Relaxed structures from a DFT study of Au on Ga's site at the As core of the perfect 60° dislocation in GaAs (F-43m)

They can include metastable forms and reference structures, such as a clean host or a free molecule. Learned potentials proposed many of the starting structures, and made any amorphous part.

The defect in the dipole's cell (As288AuGa287, charge -1, net moment 1 μB), relaxed in r2SCAN:
576
Lattice="18.9511 -19.7375 -0.8986 22.6495 19.7375 0.508 0 0 16.0337" pbc="T T T"
As 24.825 -0.433 -0.225
As 23.02 -3.711 0.015
Ga 18.34 -2.884 0
Ga 25.323 -2.87 0.017
Ga 23.187 -6.176 0.141
As 16.107 -3.765 0.087
As 20.634 -16.865 0.206
Ga 23.014 -16.033 0.201
As 23.196 -13.565 0.232
Ga 25.568 -12.776 0.245
As 25.616 -10.278 0.228
Ga 20.936 -9.459 0.22
As 20.881 -6.997 0.162
As 27.96 -6.91 0.206
Ga 16.275 -6.202 0.221
As 30.338 -3.429 0.19
Ga 16.124 -16.039 0.266
As 16.28 -13.585 0.324
Ga 18.587 -12.747 0.263
As 18.631 -10.291 0.264
Ga 27.961 -9.43 0.268
Ga 30.302 -5.987 0.272
Ga 14.075 -9.484 0.383
As 14.018 -7.064 0.387
Ga 11.649 -3.024 0.405
As 11.13 -0.66 0.394
As 11.79 -10.291 0.509
Ga 32.876 -2.737 0.494
Ga 9.477 -6.373 0.619
As 7.163 -7.054 0.723
As 9.474 -3.995 0.742
As 40.423 -0.439 0.661
As 33.501 -0.316 0.738
Ga 35.913 0.445 0.693
As 36.461 2.867 0.837
Ga 5.159 -2.868 0.873
Ga 1.194 0.438 1.044
Ga 32.14 3.97 1.007
Ga 34.449 7.042 0.959
As 5.676 -0.46 1.065
Ga 8.072 0.346 1.052
As 8.765 2.705 1.105
As 29.904 3.111 1.144
As 32.134 6.358 1.059
As 11.321 6.008 1.233
Ga 27.562 7.075 1.24
Ga 29.816 10.279 1.162
Ga 13.604 6.944 1.325
As 13.669 9.469 1.272
As 27.523 9.494 1.256
Ga 16.003 10.285 1.348
Ga 25.329 13.583 1.339
Au 11.257 3.4 1.351
Ga 25.446 3.743 1.414
As 18.405 6.149 1.41
As 25.315 6.187 1.353
Ga 20.707 6.979 1.404
As 20.668 9.441 1.376
Ga 22.971 10.278 1.35
As 23.025 12.734 1.379
As 16.07 12.772 1.353
Ga 18.427 13.562 1.396
As 25.494 16.032 1.417
As 16.267 2.832 1.478
As 23.214 2.859 1.507
Ga 18.559 3.681 1.498
As 18.622 16.024 1.457
Ga 20.995 16.863 1.464
As 14.452 -0.56 1.564
Ga 16.673 0.384 1.673
Ga 23.62 0.42 1.736
As 21.367 -0.444 1.755
As 28.274 -0.355 1.775
As 19.524 -3.721 2.027
Ga 21.798 -2.884 1.989
As 26.606 -3.653 2.066
Ga 14.937 -2.936 2.073
Ga 28.95 -2.768 2.123
Ga 30.269 0.906 2.069
Ga 19.534 -16.027 2.221
Ga 22.049 -12.741 2.236
As 22.101 -10.274 2.226
Ga 24.434 -9.459 2.221
As 17.427 -7.02 2.226
As 24.394 -6.98 2.161
Ga 19.705 -6.176 2.158
Ga 26.719 -6.134 2.187
As 17.197 -16.887 2.258
As 19.715 -13.569 2.26
Ga 15.187 -12.733 2.343
As 29.118 -10.297 2.296
Ga 17.491 -9.465 2.274
As 31.478 -6.878 2.308
As 15.205 -10.299 2.373
Ga 12.874 -6.268 2.408
As 12.753 -3.859 2.392
Ga 10.643 -9.523 2.537
Ga 33.855 -6.118 2.453
As 34.015 -3.633 2.506
As 10.617 -7.127 2.595
Ga 36.451 -2.862 2.569
As 36.968 -0.432 2.686
Ga 39.351 0.418 2.676
Ga 6.078 -6.206 2.751
As 6.164 -3.778 2.849
Ga 8.469 -3.086 2.786
Ga 32.571 0.731 2.786
Ga 35.465 3.788 2.861
As 35.544 6.209 2.942
As 2.261 -0.421 3.044
As 33.173 3.086 2.98
As 9.06 -0.721 3.063
Ga 4.639 0.432 3.072
As 5.181 2.857 3.106
Ga 7.64 3.598 3.095
As 7.778 6.1 3.148
Ga 30.998 7.115 3.087
As 30.967 9.515 3.144
Ga 28.762 3.905 3.165
As 28.72 6.311 3.226
Ga 10.163 6.905 3.187
As 12.751 2.659 3.299
As 14.874 6.115 3.339
As 24.114 9.456 3.347
Ga 12.489 10.326 3.253
Ga 26.395 10.306 3.277
As 26.428 12.74 3.325
As 26.599 2.915 3.424
As 21.884 6.159 3.413
Ga 17.192 6.961 3.396
Ga 24.161 7.007 3.361
As 17.18 9.443 3.359
Ga 19.505 10.261 3.38
As 19.571 12.728 3.397
Ga 21.899 13.562 3.394
Ga 24.429 16.886 3.439
Ga 13.194 0.239 3.475
As 19.774 2.855 3.528
Ga 15.004 3.619 3.454
Ga 22.043 3.703 3.496
As 22.094 16.019 3.459
As 17.905 -0.451 3.726
Ga 20.161 0.408 3.719
Ga 27.043 0.499 3.727
As 24.824 -0.433 3.784
As 23.019 -3.712 4.023
Ga 18.339 -2.883 4.009
Ga 25.323 -2.87 4.026
Ga 23.187 -6.176 4.15
As 16.105 -3.762 4.096
As 20.637 -16.865 4.219
Ga 23.017 -16.032 4.212
As 23.198 -13.565 4.24
Ga 25.571 -12.78 4.243
As 25.615 -10.282 4.235
Ga 20.936 -9.458 4.228
As 20.88 -6.997 4.171
As 27.959 -6.912 4.218
Ga 16.274 -6.199 4.23
As 30.337 -3.431 4.199
Ga 16.124 -16.038 4.276
As 16.281 -13.585 4.333
Ga 18.587 -12.746 4.272
As 18.63 -10.29 4.273
Ga 27.958 -9.433 4.278
Ga 30.302 -5.989 4.281
Ga 14.074 -9.483 4.391
As 14.017 -7.063 4.395
Ga 11.648 -3.017 4.417
As 11.147 -0.647 4.377
As 11.789 -10.291 4.518
Ga 32.875 -2.737 4.503
Ga 9.478 -6.369 4.626
As 7.165 -7.051 4.731
As 9.474 -3.989 4.748
As 40.422 -0.441 4.672
As 33.502 -0.317 4.747
Ga 35.913 0.444 4.702
As 36.461 2.866 4.846
Ga 5.175 -2.857 4.878
Ga 32.139 3.97 5.016
Ga 34.448 7.042 4.968
As 5.717 -0.444 5.07
Ga 8.155 0.329 5.052
Ga 1.194 0.437 5.055
As 8.831 2.743 5.115
As 32.134 6.358 5.068
As 29.904 3.11 5.152
Ga 11.385 3.437 5.222
As 11.32 5.996 5.231
Ga 27.563 7.076 5.248
Ga 29.817 10.281 5.171
Ga 13.655 6.91 5.322
As 13.658 9.44 5.278
As 27.524 9.495 5.265
Ga 25.334 13.588 5.346
Ga 25.447 3.744 5.423
As 18.407 6.15 5.414
As 25.315 6.188 5.362
Ga 20.709 6.981 5.412
As 20.67 9.443 5.384
Ga 15.999 10.267 5.354
Ga 22.974 10.28 5.359
As 23.029 12.736 5.387
As 16.063 12.758 5.361
Ga 18.422 13.554 5.404
As 25.506 16.038 5.425
As 16.285 2.83 5.492
As 23.215 2.86 5.517
Ga 18.573 3.684 5.515
As 18.619 16.019 5.466
Ga 20.994 16.86 5.474
As 14.469 -0.563 5.582
Ga 16.69 0.383 5.689
Ga 23.621 0.422 5.745
As 21.368 -0.444 5.764
As 28.274 -0.356 5.783
As 19.524 -3.721 6.035
Ga 21.798 -2.884 5.998
As 26.605 -3.655 6.075
Ga 14.944 -2.941 6.09
Ga 28.949 -2.77 6.131
Ga 30.268 0.905 6.079
Ga 19.535 -16.027 6.231
Ga 22.05 -12.74 6.244
As 22.1 -10.274 6.235
Ga 24.433 -9.462 6.229
As 17.426 -7.019 6.235
As 24.394 -6.982 6.169
Ga 19.704 -6.175 6.167
Ga 26.719 -6.136 6.197
As 17.198 -16.887 6.267
As 19.716 -13.569 6.268
As 29.123 -10.327 6.297
Ga 17.49 -9.464 6.282
As 31.477 -6.89 6.315
Ga 15.186 -12.732 6.351
As 15.205 -10.298 6.38
Ga 12.874 -6.267 6.417
As 12.754 -3.857 6.401
Ga 10.643 -9.521 6.545
Ga 33.853 -6.126 6.461
As 34.013 -3.639 6.513
As 10.617 -7.125 6.603
Ga 36.449 -2.865 6.577
As 36.967 -0.434 6.694
Ga 39.35 0.417 6.685
Ga 6.078 -6.206 6.76
Ga 8.467 -3.093 6.794
Ga 32.571 0.731 6.794
As 6.163 -3.776 6.859
Ga 35.463 3.788 6.869
As 35.543 6.21 6.95
As 2.274 -0.419 7.05
As 33.172 3.086 6.988
As 9.056 -0.726 7.091
Ga 4.658 0.431 7.073
As 5.212 2.858 7.106
Ga 7.672 3.609 7.125
Ga 30.999 7.116 7.095
Ga 28.763 3.905 7.174
As 7.769 6.103 7.161
As 28.72 6.312 7.235
Ga 10.153 6.872 7.226
As 30.968 9.516 7.152
As 12.68 2.701 7.317
Ga 12.49 10.31 7.262
Ga 26.396 10.306 7.285
As 26.429 12.741 7.334
Ga 13.157 0.236 7.447
As 26.6 2.915 7.432
Ga 14.998 3.628 7.44
As 14.881 6.116 7.361
As 21.884 6.16 7.421
Ga 17.206 6.96 7.405
Ga 24.161 7.007 7.37
As 17.179 9.44 7.368
As 24.115 9.456 7.355
Ga 19.506 10.26 7.388
As 19.571 12.727 7.405
Ga 21.901 13.562 7.401
Ga 24.435 16.887 7.444
As 19.78 2.855 7.542
Ga 22.048 3.704 7.508
As 22.098 16.019 7.466
As 17.91 -0.452 7.741
Ga 20.167 0.408 7.73
Ga 27.044 0.499 7.735
As 24.825 -0.432 7.792
As 23.02 -3.712 8.031
Ga 18.343 -2.885 8.02
Ga 25.323 -2.868 8.033
As 16.108 -3.763 8.11
As 20.649 -16.865 8.222
Ga 23.036 -16.034 8.217
As 23.198 -13.565 8.248
As 25.614 -10.283 8.245
Ga 20.935 -9.457 8.236
As 20.88 -6.996 8.178
As 27.961 -6.926 8.222
Ga 16.275 -6.201 8.241
Ga 23.187 -6.177 8.157
As 30.336 -3.437 8.206
Ga 16.12 -16.039 8.281
As 16.28 -13.585 8.34
Ga 25.567 -12.777 8.264
Ga 18.586 -12.745 8.279
As 18.63 -10.29 8.28
Ga 27.962 -9.452 8.286
Ga 30.301 -5.997 8.289
Ga 14.075 -9.482 8.4
As 14.017 -7.062 8.404
Ga 11.65 -3.024 8.427
As 11.143 -0.651 8.397
As 11.79 -10.29 8.526
Ga 32.873 -2.741 8.51
Ga 9.479 -6.369 8.635
As 7.165 -7.05 8.74
As 40.427 -0.441 8.678
Ga 35.91 0.443 8.709
As 9.473 -3.988 8.758
As 33.499 -0.319 8.754
Ga 5.174 -2.857 8.889
As 36.458 2.866 8.853
Ga 32.139 3.971 9.024
Ga 34.448 7.043 8.976
As 5.712 -0.443 9.084
Ga 8.145 0.325 9.079
Ga 1.201 0.437 9.06
As 32.134 6.359 9.076
As 8.828 2.739 9.151
As 29.904 3.112 9.161
Ga 29.817 10.281 9.179
Ga 11.367 3.442 9.292
As 11.32 5.996 9.268
Ga 13.656 6.912 9.345
Ga 27.564 7.076 9.257
As 13.658 9.439 9.292
As 27.525 9.495 9.273
Ga 25.45 3.744 9.432
As 18.406 6.149 9.426
As 25.316 6.188 9.37
Ga 20.71 6.98 9.421
As 20.669 9.442 9.393
Ga 16.001 10.265 9.365
Ga 22.973 10.28 9.367
As 23.029 12.736 9.396
As 16.063 12.756 9.37
Ga 18.423 13.553 9.413
Ga 25.333 13.587 9.355
As 25.505 16.038 9.434
As 16.258 2.83 9.493
As 23.218 2.86 9.527
Ga 18.559 3.683 9.516
As 18.62 16.018 9.474
Ga 20.996 16.86 9.48
As 14.45 -0.547 9.576
Ga 16.68 0.382 9.695
As 21.371 -0.445 9.775
As 28.275 -0.356 9.791
Ga 23.624 0.421 9.754
As 19.527 -3.722 10.045
Ga 21.801 -2.886 10.006
As 26.606 -3.654 10.079
Ga 14.936 -2.933 10.093
Ga 28.95 -2.769 10.138
Ga 30.269 0.906 10.085
Ga 19.532 -16.027 10.229
As 22.099 -10.273 10.242
Ga 24.432 -9.46 10.24
As 17.429 -7.022 10.243
As 24.394 -6.981 10.176
Ga 19.706 -6.177 10.176
Ga 26.719 -6.134 10.199
As 17.196 -16.887 10.27
As 19.715 -13.569 10.274
Ga 22.049 -12.74 10.254
As 29.121 -10.324 10.313
Ga 17.491 -9.466 10.29
As 31.477 -6.89 10.324
Ga 15.187 -12.733 10.359
As 15.206 -10.3 10.388
Ga 12.876 -6.267 10.426
As 12.753 -3.856 10.414
Ga 33.853 -6.126 10.47
As 34.013 -3.639 10.521
Ga 10.644 -9.522 10.553
As 10.618 -7.125 10.611
Ga 36.449 -2.865 10.584
As 36.967 -0.434 10.7
Ga 39.349 0.417 10.689
Ga 6.077 -6.207 10.769
Ga 8.465 -3.096 10.807
Ga 32.57 0.731 10.802
As 6.161 -3.778 10.869
Ga 35.463 3.789 10.877
As 33.172 3.086 10.996
As 35.543 6.21 10.958
As 9.05 -0.729 11.112
As 2.271 -0.42 11.059
Ga 4.655 0.432 11.09
As 5.207 2.859 11.121
Ga 30.999 7.116 11.104
Ga 7.666 3.611 11.161
Ga 28.763 3.906 11.183
As 7.767 6.105 11.18
As 28.72 6.312 11.243
As 30.968 9.516 11.161
Ga 10.15 6.875 11.262
Ga 12.49 10.311 11.278
Ga 26.395 10.306 11.294
As 26.428 12.74 11.343
As 12.674 2.701 11.358
As 26.602 2.914 11.441
As 14.879 6.118 11.379
As 21.884 6.159 11.431
Ga 17.205 6.96 11.418
Ga 24.161 7.007 11.378
As 17.179 9.44 11.38
As 24.114 9.455 11.364
Ga 19.506 10.26 11.397
As 19.571 12.727 11.414
Ga 21.9 13.562 11.41
Ga 13.155 0.232 11.465
As 19.773 2.854 11.544
Ga 14.994 3.63 11.458
Ga 22.043 3.703 11.513
As 22.097 16.019 11.474
Ga 24.434 16.886 11.454
As 17.904 -0.451 11.746
Ga 20.162 0.407 11.736
Ga 27.045 0.498 11.744
As 24.827 -0.434 11.801
As 23.021 -3.712 12.04
Ga 18.341 -2.885 12.027
Ga 25.325 -2.87 12.041
As 16.107 -3.763 12.111
As 20.63 -16.865 12.224
Ga 23.007 -16.03 12.219
Ga 20.936 -9.459 12.246
As 20.881 -6.998 12.187
As 27.959 -6.908 12.225
Ga 16.275 -6.202 12.246
Ga 23.188 -6.177 12.166
As 30.338 -3.43 12.213
Ga 16.124 -16.039 12.289
As 16.28 -13.585 12.348
As 23.195 -13.563 12.256
Ga 25.568 -12.775 12.286
Ga 18.587 -12.747 12.287
As 18.631 -10.292 12.289
As 25.614 -10.278 12.253
Ga 27.957 -9.427 12.292
Ga 30.302 -5.987 12.295
Ga 14.076 -9.486 12.407
As 14.018 -7.066 12.41
Ga 11.647 -3.025 12.442
As 11.139 -0.651 12.415
As 11.79 -10.291 12.534
Ga 32.876 -2.737 12.518
Ga 9.478 -6.372 12.643
As 7.164 -7.053 12.748
As 40.42 -0.441 12.684
Ga 35.913 0.444 12.716
As 9.471 -3.993 12.769
As 33.502 -0.316 12.762
Ga 5.172 -2.858 12.9
As 36.461 2.867 12.86
Ga 32.14 3.971 13.033
Ga 34.449 7.042 12.984
As 5.712 -0.444 13.095
Ga 8.147 0.329 13.103
Ga 1.192 0.436 13.065
As 32.134 6.359 13.084
As 8.817 2.743 13.184
As 29.905 3.111 13.169
Ga 29.816 10.279 13.187
As 11.313 6.002 13.301
Ga 27.563 7.075 13.265
As 13.657 9.44 13.305
As 27.524 9.494 13.282
Ga 11.364 3.445 13.357
Ga 25.447 3.743 13.439
As 18.405 6.15 13.438
As 25.315 6.187 13.379
Ga 13.651 6.91 13.366
Ga 20.709 6.98 13.43
As 20.67 9.442 13.401
Ga 15.999 10.266 13.376
Ga 22.973 10.279 13.376
As 23.028 12.736 13.404
As 16.063 12.758 13.379
Ga 18.422 13.554 13.421
Ga 25.332 13.587 13.364
As 25.504 16.037 13.442
As 16.263 2.831 13.501
As 23.215 2.859 13.532
Ga 18.56 3.683 13.523
As 18.619 16.019 13.482
Ga 20.993 16.86 13.488
As 14.452 -0.559 13.585
Ga 16.675 0.381 13.703
As 21.368 -0.445 13.781
As 28.275 -0.356 13.8
Ga 23.622 0.42 13.761
Ga 21.799 -2.885 14.014
As 19.525 -3.722 14.052
As 26.606 -3.653 14.09
Ga 14.939 -2.942 14.098
Ga 28.951 -2.768 14.147
Ga 30.27 0.905 14.093
Ga 19.534 -16.027 14.242
Ga 24.433 -9.459 14.249
As 24.395 -6.98 14.186
Ga 19.706 -6.177 14.184
Ga 26.72 -6.134 14.21
As 17.197 -16.887 14.281
As 19.715 -13.569 14.284
Ga 22.048 -12.741 14.263
As 22.101 -10.274 14.252
As 29.116 -10.289 14.307
Ga 17.491 -9.466 14.298
As 17.428 -7.021 14.251
As 31.478 -6.876 14.33
Ga 15.187 -12.733 14.368
As 15.206 -10.3 14.397
Ga 12.877 -6.274 14.432
As 12.757 -3.866 14.419
Ga 33.855 -6.118 14.478
As 34.015 -3.633 14.529
Ga 10.643 -9.524 14.562
As 10.617 -7.128 14.62
Ga 36.451 -2.862 14.593
As 36.968 -0.432 14.71
Ga 39.35 0.418 14.699
Ga 6.075 -6.21 14.777
Ga 8.461 -3.1 14.816
Ga 32.572 0.731 14.81
As 6.157 -3.783 14.878
Ga 35.465 3.788 14.886
As 33.173 3.086 15.005
As 35.544 6.21 14.966
As 9.035 -0.74 15.131
As 2.259 -0.421 15.064
Ga 4.635 0.432 15.091
As 5.166 2.858 15.114
Ga 30.999 7.115 15.112
Ga 7.61 3.602 15.183
Ga 28.762 3.905 15.191
As 7.775 6.104 15.187
As 30.967 9.515 15.169
As 28.72 6.311 15.252
Ga 10.158 6.92 15.299
Ga 12.488 10.33 15.285
Ga 26.394 10.304 15.302
As 12.702 2.674 15.387
As 26.6 2.914 15.449
As 14.873 6.12 15.398
As 21.883 6.158 15.439
Ga 17.195 6.96 15.428
Ga 24.16 7.006 15.387
As 17.179 9.442 15.389
As 24.113 9.454 15.372
Ga 19.505 10.261 15.405
As 19.571 12.728 15.423
As 26.426 12.738 15.351
Ga 21.899 13.562 15.418
Ga 13.152 0.224 15.475
Ga 14.985 3.627 15.467
Ga 22.042 3.702 15.52
As 22.094 16.019 15.482
Ga 24.429 16.885 15.461
As 19.773 2.855 15.552
Ga 20.161 0.408 15.743
As 17.904 -0.452 15.753
Ga 27.044 0.499 15.752
